| Compound | Space group | System | Method | Remark | Result | lab value |
|---|---|---|---|---|---|---|
| UAs | Fm-3m | - | DFT (r2SCAN) | - | computed bandgap 0.00 eV | band gap 0 eV (a metal, no gap) |
| As2S3 | P-1 | - | r2SCAN+D3(BJ) | - | harmonic mean of the directional hole effective masses 1.336 m0 | - |
| Al3BAs4 | Cm | - | SevenNet-l3i5+D3(BJ) (machine-learned potential) | - | Debye temperature from elastic wave velocities 352.5 K | - |
| Fe13Ge3 | Pm-3m | uniaxial strain ε = -1.5% along [111] | hybrid DFT (HSE06) | - | average DOS within approximately ±0.4 eV of the Fermi level 0.339 states/eV per atom; DOS spin polarization near EF -31.31 %; maximum atom-resolved spin moment 3.121 Bohr magnetons | - |
| spinel ZnGa2O4 | Fd-3m | +1.6% uniaxial strain along [001] | DFT (r2SCAN) | - | computed Eg (direct) 3.325 eV | - |
| LiRuC2O6 | R-3 | - | DFT (PBEsol) | - | magnetic moment 0.10 μ_B/atom | - |
| BSe | R-3m | pressurized to 1 GPa | HSE03 | - | electron effective mass m* 0.33 m0 | - |
| Sr2Ca2Sb2S | I4/mmm | +6.75% shear strain between [001] and [110] | GLLB-SC | - | electron effective mass m* 0.32 m0 | - |
| W4CoP | P4/mcc | - | optB88-vdW | - | average volume per atom 14.2 Å³/atom | - |
| Mn3Pt | Pm-3n | up-up-down spin configuration | BLYP | - | magnetic moment 0.34 μ_B/atom | - |
| Fe8Au | Immm | spin polarization neglected | DFT (LDA) | doubtful: the cells may differ in a second way, such as a distortion that only some of them made, so their differences needn't come from the stated change | average DOS within approximately ±0.4 eV of the Fermi level 1.514 states/eV per atom | - |
| Y2HfN2S2 | I4/mmm | - | MACE-MPA-0 (machine-learned potential) | - | average volume per atom 17.1 Å³/atom | - |
| ZrTa2Fe3 | P4/mmm | in the ferromagnetic phase | BEEF-vdW | - | average volume per atom 15.0 Å³/atom | - |
| Hf3AlN | Cmcm | - | r2SCAN+SOC | - | average DOS within approximately ±0.2 eV of the Fermi level 0.456 states/eV per atom | - |
| In6AlN3As4 | R3m | - | DFT (PBEsol) | - | average DOS within approximately ±0.4 eV of the Fermi level 0.339 states/eV per atom | - |
| Sr5Se4Te | I4/m | - | rVV10 | - | ΔEf -2.03 eV/atom | - |
| TiSn2NbS8 | P3m1 | - | HSE06+D3(BJ) | - | ΔEf -0.97 eV/atom | - |
| Sc4FePd | P4/mmm | - | PET-OMat-S (machine-learned potential) | - | average volume per atom 19.8 Å³/atom | - |
| Ca5Au4In | P4/mmm | - | DFT (r2SCAN) | - | average DOS within approximately ±0.2 eV of the Fermi level 0.605 states/eV per atom | - |
| Al3S4 | P-43m | - | DFT (LDA) | - | average volume per atom 19.1 Å³/atom | - |
| OsNi6Cu | P4/mmm | - | MACE-MPA-0 (machine-learned potential) | - | lowest q = 0 optical phonon frequency ν_opt (minus sign if imaginary) 117.5 cm-1 | - |
| PdTi | Pm-3m | pressurized to 16 GPa | hybrid DFT (HSE06) | - | computed bandgap 0.00 eV | - |
| Ta5S8 | C2/m | +0.8% biaxial strain in the (100) plane | rev-vdW-DF2 | - | average DOS within approximately ±0.4 eV of the Fermi level 0.373 states/eV per atom; E_strained − E_unstrained 1.706 meV/atom; mean in-plane normal stress in the tension-positive convention 1.954 GPa | - |
| Cd2ZnS2Te | P3m1 | - | DFT (PBEsol) | - | lowest q = 0 optical phonon frequency ν_opt (minus sign if imaginary) 29.29 cm-1 | - |
| AlGaP2Te4Se4 | P1 | +0.5% uniaxial strain along [100] | HISS | - | electron effective mass m* 0.58 m0 | - |
| PuRh2Si2 | I4/mmm | - | DFT (PBEsol) | not the ground state | average volume per atom 16.0 Å³/atom | - |
| CsNiO2 | Cmcm | AFM, alternating (110) planes | hybrid DFT (HSE06) | - | computed bandgap 0.00 eV | - |
| Ag2Sb2MnTe6 | C2/m | - | LDA+SOC | - | magnetic moment 0.32 μ_B/atom | - |
| Hg8SeTe7 | Pmm2 | - | DFT (PBEsol) | without LO-TO splitting | highest Γ-point phonon frequency 154 cm-1 | - |
| ZrAg5 | P4/mmm | - | hybrid DFT (HSE06) | - | average DOS within approximately ±0.2 eV of the Fermi level 0.445 states/eV per atom | - |
| IrRh2CoAl4 | R-3m | - | DFT (LDA) | - | average DOS within approximately ±0.2 eV of the Fermi level 0.401 states/eV per atom | - |
| FeIr2 | P-3m1 | 120° spiral magnetic order | DFT (PBEsol) | - | maximum atom-resolved spin moment 2.170 Bohr magnetons; average DOS within approximately ±0.4 eV of the Fermi level 1.073 states/eV per atom | - |